First-principles data

1. Rh (rhodium metal) in Fm-3m, cobalt impurity atom on the (111) facet, substitutional Co in the Rh edge row of a close-packed step (type B, triangular microfacet), Co–Co spacing 8.0 Å along the step, unreconstructed vicinal (332) with 12.3 Å terraces: DFT (PBEsol) height above the unrelaxed step edge -0.20 Å, offset from the unrelaxed step edge towards the lower terrace -0.17 Å, shortest Co-Rh distance 2.45 Å